Calculated properties

According to r2SCAN, Sc2MgPd intermetallic in P4/mmm, #123 has a C11 of 125 GPa, a C12 of 59.9 GPa, a C13 of 55.1 GPa, a C33 of 69.3 GPa, a C44 of 46.5 GPa and a C66 of 41.0 GPa.
At the r2SCAN+rVV10 level, Rb3TlCe3S8 (rubidium thallium cerium sulfide) in R-3m, #166 shows a nearest-neighbour Ce–S distance of 2.80 Å, a nearest-neighbour Tl–S distance of 2.81 Å and a nearest-neighbour Rb–S distance of 3.33 Å.
According to r2SCAN, SrLa2Ta2N6 (strontium lanthanum tantalum nitride) in I4/mmm, #139 has an average Sr Bader charge of 1.52 e, an average La Bader charge of 1.90 e, an average Ta Bader charge of 2.43 e and an average N Bader charge of -1.70 e.
According to r2SCAN+rVV10, Ca2MgCl6 (calcium magnesium chloride) in C2/m, #12 has a nearest-neighbour Mg–Cl distance of 2.48 Å and a nearest-neighbour Ca–Cl distance of 2.71 Å.
According to r2SCAN, LaCu6Ge2 in P4/mmm has a La 5d partial density of states at the Fermi level per eV per La atom of 0.70, a La 4f partial density of states at the Fermi level per eV per La atom of 0.088, a Cu 3d partial density of states at the Fermi level per eV per Cu atom of 0.11, a Ge 4s partial density of states at the Fermi level per eV per Ge atom of 0.051 and a Ge 4p partial density of states at the Fermi level per eV per Ge atom of 0.32.
According to r2SCAN, rhodium germanide (RhGe) in P21/c, #14 has a N(EF) of 0.11 per eV per atom.
At the r2SCAN+rVV10 level, In2ZrNb2S6 in R32 shows an average volume of indium atoms by Bader partitioning of 28.9 Å3, an average volume of zirconium atoms by Bader partitioning of 13.0 Å3, an average volume of niobium atoms by Bader partitioning of 13.4 Å3 and an average volume of sulfur atoms by Bader partitioning of 24.3 Å3.
According to r2SCAN, Ca6Pd5Sn intermetallic in Immm, #71 has an average Ca Bader charge of 1.33 e, an average Pd Bader charge of -1.35 e and an average Sn Bader charge of -1.23 e.